DFT results

* Al1 N1, Si<sub>Al</sub>-Sc<sub>Al</sub> pair, ground-state configuration in each charge state: DFT-HSE06 (remark: not checked against measurements) ΔE<sub>f</sub> (q = 0) at a hydrostatic volume change ΔV/V<sub>0</sub> = -1.5% 113 meV, ΔE<sub>f</sub> (q = 0) at a hydrostatic volume change ΔV/V<sub>0</sub> = +1.5% -111 meV, change in defect formation energy at -2% biaxial strain in the (001) plane for charge state 0 238 meV, change in defect formation energy at +2% biaxial strain in the (001) plane for charge state 0 -293 meV, strain-induced shift in formation energy for the lowest-energy defect orientation, uniaxial stress along [100], -1% strain, q = 0 31 meV, strain-induced shift in formation energy for the lowest-energy defect orientation, uniaxial stress along [100], +1% strain, q = 0 -55 meV
* a Si vacancy near the interface of Al2O3 on 4H-SiC(0001), 0.8 Å into the 4H-SiC from interface 1, the Si face, (0001), of 4H-SiC against Al2O3, at a site bonded to 3 C + 1 O: DFT-HSE06 (remark: one site in one model; the defect moves or rebonds away from this site; a broken-symmetry spin state) net spin magnetic moment in charge state 0 0.00 μB, shortest distance between neighbouring atoms across the vacancy, O-C, charge state 0 1.36 angstrom, maximum on-site spin moment from Hirshfeld partitioning, on C, charge state 0 0.49 μB
* amorphous indium-gallium oxide (3:1 In:Ga), O atom (bonded to 3 Ga; 3.08 Å from the defect) at an O vacancy (charge 0; the missing O was bonded to 3 In and 1 Ga; nearest metals In at 1.7 Å, In at 2.0 Å, Ga at 2.4 Å, In at 2.7 Å and In at 3.6 Å): DFT-r2SCAN (remark: not checked against measurements; a learned potential made the glass; with the core hole its sign may differ) initial-state contribution to the O 1s binding energy shift from the average over O atoms in the defect-free film -0.17 eV, O 1s binding energy shift without final-state effects, relative to the same atom in the absence of the defect 0.08 eV
* a Ga dangling bond (backed by two As and one O) with Si in place of the Ga near the interface of Al2O3 on Ga-terminated GaAs(001), 0.5 Å into the GaAs from interface 2, the lower cation-terminated (001) face of GaAs against Al2O3: DFT-HSE06 (remark: one site in one model) net spin magnetic moment in charge state +2 0.00 μB, shortest interatomic distance from the Si atom to a bonded neighbour, O, charge state +2 1.601 angstrom, IAO partial charge on Si (charge state +2) 0.93 e
* V_O near the SiO<sub>2</sub>/Si(110) interface, 0.1 Å into the Si from interface 1, total charge 0, reaction: Si-Si + H2 → Si-H + H-Si: DFT-HSE06 (remark: one path at one site in one model; not checked against measurements) E<sub>IS</sub> relative to neutral site + H<sub>2</sub>(g) 0.12 eV, energy at the top of the minimum-energy path relative to the unreacted neutral site and isolated H<sub>2</sub> 2.33 eV, FS energy referenced to the separated reactants, neutral site and gas-phase H<sub>2</sub> -0.15 eV
* a free-standing (101) film of 6 cation layers cut from anatase (I41/amd) TiO2, 2×1 cell, bare, doped with 1 Ca for Ti and 1 O vacancy per 39 Å² cell, dopants in the middle layers: r2SCAN+rVV10 (remark: not checked against measurements) site-averaged calcium effective coordination number 5.7, average Ca bond length 2.242 angstrom, mean net atomic charge of Ca from Bader analysis 1.57 e, nearest oxygen vacancy–calcium distance 4.00 angstrom, bond-vector change averaged over bonds far from the dopants 0.03 angstrom
* HfB2 (space group P6/mmm), interstitial Fe: PBEsol on r2SCAN geometries (remark: not checked against measurements; may not be converged with the cell's size; a moment differs between the k-meshes; it pushes an atom of B off its site) Fe defect formation energy (reference: elemental bulk Fe) 7.61 eV
* hydroxylated α-Al2O3(1-102), with 4.1 terminal OH and 4.1 bridging OH per nm², band of the O-H stretch of hydrogen-bonded OH bonded to three Al (the higher in wavenumber of 2 such; one mode per cell) at the reacting site after the step O-H* + HfCl4 → O-HfCl3* + HCl, 1.2 nm² cell: r2SCAN+rVV10 (remark: such values missed their lab check in r2SCAN+rVV10; the product may have lower forms) harmonic vibrational wavenumber ν̃ 2768 cm-1, harmonic wavenumber after deuteration (H → D) 2024 cm-1
* O2 Sn1 (space group P4<sub>2</sub>/mnm, #136), rutile structure, shear on the (010) plane in the [001] direction, remaining stresses relaxed to zero: DFT-r2SCAN (remark: this method missed its lab check; another distortion may set in much earlier) ideal shear strength (first maximum of the true stress) 23.1 GPa, normalized ideal shear strength τ<sub>max</sub>/G 0.232
* adsorbed Fe monomer at a type-B step (triangular microfacet) on Cu(111): r2SCAN+rVV10 adsorption energy difference between the foot of the step and the terrace (step minus terrace, negative if the step is favored) -0.792 eV
* amorphous indium-zinc oxide (5:1 In:Zn), Zn atom (bonded to 4 O; 2.39 Å from the defect) (the lower in shift of 2 such) at interstitial H (charge -1; as a hydroxyl; nearest metals Zn at 2.4 Å, Zn at 2.4 Å, Zn at 2.5 Å, In at 2.5 Å and In at 3.1 Å): DFT-r2SCAN (remark: not checked against measurements; a learned potential made the glass; metals trap two of the electrons, and in HSE06 such forms are almost never as stable as charge +1; includes a lasting rearrangement of the glass; without the cell's charged background, about 0.2 eV higher per unit of positive charge; with the core hole its sign may differ) initial-state contribution to the Zn 1s binding energy shift from the average over Zn atoms in the defect-free film -0.11 eV, Zn 1s binding energy shift without final-state effects, relative to the same atom in the absence of the defect -0.03 eV
* loss of one O atom from adsorbed MoO<sub>2</sub>I<sub>2</sub> to the Mo(110) surface, leaving MoOI<sub>2</sub>* and O*, at an oxygen precoverage of 10.7 atoms per nm², 1.12 nm² of surface per periodic cell: rev-vdW-DF2 (remark: the layer has a lower arrangement that the search missed; the barrier may be far too high, as the path may not begin at the reactant's lowest pose; the layer rearranges into a higher form than its reference, and a lower one may exist) transition-state Mo–O bond length for the bond being broken 2.70 angstrom, magnitude of the imaginary frequency at the transition state in the rigid-slab approximation 40 cm-1, q<sub>ads</sub>(TS), net Bader charge -1.50 e, zero-point energy contribution to the forward activation barrier 0.00 eV
* Si(100)-(2×1) slab with one NH<sub>2</sub> at the same end of every dimer in a row and one H at the opposite end, reacted N2O (split into N2 (with no bond to the surface) and O (on Si)), 0.85 nm⁻² coverage: r2SCAN on r2SCAN+rVV10 geometries (remark: other products may be lower) ΔVL on adsorption with respect to the adsorbate-free substrate -0.04 eV
* Ir(111)-(2×2) with 0.25 ML of O in fcc sites, C atom (bonded to 3 H and C) of intact adsorbed HNEtMe, 0.98 nm⁻² coverage: PBEsol ΔSCF on r2SCAN+rVV10 geometries (remark: its lab check passed, but had no case like this; the hole is probably overscreened in this small cell) C 1s core-level binding energy (CLBE, Fermi-level reference, aligned to one measured peak) 285.02 eV
* ordered Ga<sub>0.125</sub>Al<sub>0.875</sub>N (space group Cm, #8), point defect Ce<sub>Al</sub>, ordered-alloy cell, site 4b, N coordination number 4, mean interatomic distance to these N atoms 1.89 Å: DFT-HSE06 (remark: not checked against measurements) highest stable defect charge state 1 e, q<sub>min</sub> (lowest stable charge state) 0.00 e
* CF<sub>2</sub> adsorbed on fluorinated MgO(111) with 13.1 bridging F per nm², undissociated, 1.09 molecules/nm²: rev-vdW-DF2//r2SCAN+rVV10 (remark: not checked against measurements) E<sub>slab</sub>+ads − E<sub>slab</sub> − E<sub>ads</sub>,free -0.11 eV
* trigonal LiNbO<sub>3</sub>, point defect Pt<sub>Nb</sub>, under the most favourable growth conditions for the dopant, Δμ_Pt = -0.03 eV and Δμ_Nb = -7.72 eV relative to the elemental phases: r2SCAN with HSE06 band edges (remark: an unsure finite-size correction; not checked against measurements) formation energy E<sub>f</sub> of the defect with charge +5 for a Fermi level at the top of the valence band -2.68 eV
* t-Hf<sub>0.75</sub>Zr<sub>0.25</sub>O<sub>2</sub>:Gd (P42/nmc) with 12.5% Gd on the cation sublattice and 3.12% charge-compensating V_O on the O sublattice, no applied stress, one SQS realization with cell contents Hf<sub>21</sub>Zr<sub>7</sub>Gd<sub>4</sub>O<sub>62</sub>: r2SCAN+rVV10 (remark: nearer to cubic than to tetragonal) effective coordination of Gd atoms 7.8, average bond length of Gd 2.351 angstrom, effective coordination of Hf atoms 6.7, average bond length of Hf 2.143 angstrom, effective coordination of Zr atoms 7.1, average bond length of Zr 2.160 angstrom
* β-Si<sub>3</sub>N<sub>4</sub>(10-10) surface terminated with 4.5 NH<sub>2</sub> and 4.5 NH per nm², band of the C-H stretch of CH3 bonded to N (the higher in wavenumber of 2 such; one mode per cell) at the reacting site after the step N-H* + Hf(NMe2)4 → N-Hf(NMe2)3* + HNMe2, cell covering 1.3 square nanometres: rev-vdW-DF2 (remark: not checked against measurements; the product may have lower forms) IR intensity per cell with the field normal to the surface 3.6 km/mol
* initially bare cubic TaN(100), then modified (added F: 1.3 per nm²), recoil ejection of F from the surface, 6.29 eV primary knock-on atom F in the topmost position, 1 F–Ta bond to the slab, directed along the normal toward vacuum, 0.77 nm² cell, 0 K, one simulation: r2SCAN molecular dynamics (remark: the fragment may still share charge with the slab where its flight was stopped) atomic-sphere-projected spin magnetic moment of the fluorine at 7 fs into the trajectory 0.00 μB, atomic-sphere-projected spin magnetic moment of the fluorine at 15.13 fs into the trajectory 0.00 μB, atomic-sphere-projected spin magnetic moment of the fluorine at 23.03 fs into the trajectory 0.00 μB, atomic-sphere-projected spin magnetic moment of the fluorine at 33.92 fs into the trajectory 0.23 μB, atomic-sphere-projected spin magnetic moment of the fluorine at 46.02 fs into the trajectory 0.33 μB
* α-quartz SiO2 (space group P3221), Al on Si's site next to C on Si's site, net spin 2 μB at charge +1 and 1 μB at charge 0: DD-r2SCAN mass-weighted lattice relaxation ΔQ between the +1 and 0 charge states 2.28 amu^½ Å, largest atomic displacement between the +1 and 0 charge states 0.20 angstrom
* pristine (111) facet of Rh, ordered monolayer of the phosphonic acid C11H25O4P (R-PO(OH)2 → RPO3H* + ½ H2, R = 11-hydroxyundecyl), molecular coverage 3.22 nm⁻², 1 per periodic cell: rev-vdW-DF2 (remark: this kind of calculation missed its lab check) ML thickness (top atom of uncoated substrate to top atom of film, leaving out H) 12.0 angstrom
* hexagonal ZnO (P63mc) with V substituting for 6.25% of the Zn atoms (2.6×10²¹ cm⁻³), periodic neutral impurities, r2SCAN lattice of the undoped host, spin-orbit coupling neglected: LAK on r2SCAN geometries (remark: the same calculation in HSE06 missed its lab check) calculated Δ(E<sub>C</sub> − E<sub>V</sub>) of the pristine host with the same density n of jellium-compensated electrons -0.026 eV, absorption-edge upshift ΔE (undoped host + jellium, same electron concentration n) 1.948 eV, optical effective mass of the undoped host with the same number of electrons added in a jellium background 0.579 m_0, unscreened ω<sub>p</sub> of the jellium-compensated pristine host at equal electron concentration 2.51 eV
* clean GaAs(110), C atom (bonded to O, and to Ga of the surface) of intact adsorbed CO, 0.74 nm⁻² coverage: HSE06 ΔSCF on r2SCAN+rVV10 geometries (remark: its lab check passed, but had no case like this; less sure, as electrons probably drifted into a level that the hole pulls down) C 1s binding energy (referenced to the vacuum level of the adsorbate-free surface, calibrated to one measured line) 292.86 eV
* SiH<sub>3</sub>Cl on Co/Si-terminated CoSi(100) with preadsorbed acac (2.6 nm⁻²), 1.56 nm² cell, acac: acetylacetonate: rev-vdW-DF2 shortest Si–Co bond length between adsorbate and surface 2.21 angstrom, shortest Si-Si bond length at the adsorbate/surface interface 2.55 angstrom, shortest H–Co bond length between adsorbate and surface 1.53 angstrom, shortest H–Si bond length between adsorbate and surface 1.83 angstrom, r<sub>max</sub>(Si–H), adsorbate-internal bonds 1.80 angstrom, silicon–chlorine bond length in the adsorbate 2.10 angstrom
* diamond (C), point defect Pd<sub>C</sub>, q = 0, S = 1, approx. C3v: DFT-HSE06 total net spin on carbon atoms 1.50 electrons, total net spin on palladium atoms 0.50 electrons
* Mg solutes at the coherent Σ3 (112) twin, tilt axis [1-10], in bcc W, on W sites, solute coverage 8.13 atoms/nm²: DFT-r2SCAN minimum Mg-W distance 2.74 angstrom, minimum Mg-Mg distance 2.74 angstrom, Bader partial charge on the Mg solute 1.56 e, solute-induced expansion normal to the boundary (relative to the clean boundary) 0.06 angstrom
* amorphous Al<sub>2</sub>O<sub>3</sub>/monolayer MoS<sub>2</sub> stack, O atom (bonded to 2 Al at 1.70 to 1.71 Å with an angle of 111°; 0.0 Å from the defect's centre; 1.6 Å into the amorphous Al2O3 from the interface) at an O dangling bond (backed by two Al) (charge -1; 1.6 Å into the amorphous Al2O3 from the interface) in a stack: HSE06 ΔSCF on HSE06+D3(BJ) geometries (remark: atoms' shifts narrowly missed their lab check; one small model of the interface) O 1s binding energy shift relative to the average inside the defect-free amorphous Al<sub>2</sub>O<sub>3</sub> -2.42 eV
* initially clean Al(100) after adsorption of 0.8 N atoms per nm², simulation cell with a 1.27 nm² cross-section parallel to the surface: r2SCAN+rVV10 (remark: a rebuilt layer, which a real surface needn't reach) n<sub>bb</sub>,broken per simulation cell 1
* (Al, Mo) co-doped monoclinic Hf<sub>0.5</sub>Zr<sub>0.5</sub>O<sub>2</sub> (P21/c) with 12.5% Al and 6.25% Mo on the cation sites, no applied stress, one SQS realization with cell contents Hf<sub>13</sub>Zr<sub>13</sub>Al<sub>4</sub>Mo<sub>2</sub>O<sub>64</sub>: DFT-r2SCAN average clamped static dielectric constant 22.3, lowest principal static dielectric constant at constant strain 15.8, second-largest principal static permittivity at constant strain 21.5, largest principal static dielectric constant at fixed strain 29.7
* gas-phase abstraction reaction Al(CH<sub>3</sub>CH(CH<sub>3</sub>)O)(CH<sub>3</sub>)<sub>2</sub> + O → Al(CH<sub>3</sub>CH(CH<sub>2</sub>)O)(CH<sub>3</sub>)<sub>2</sub> + OH: r2SCAN-D4//ωB97X-D3(BJ) (remark: the same calculation in ωB97M-V missed its lab check on activation energies; the saddle lies below the separated products) activation enthalpy at 298 K relative to the separated reactants on the triplet surface -191.0 kJ mol⁻¹
* Ca interstitial in a-La<sub>2</sub>O<sub>3</sub>, q = +2, ensemble mean over amorphous models, lowest-energy site in each: DFT-r2SCAN (remark: this method missed its lab check; a learned potential made the glass) shortest Ca–X distance (X = any atom) 2.23 angstrom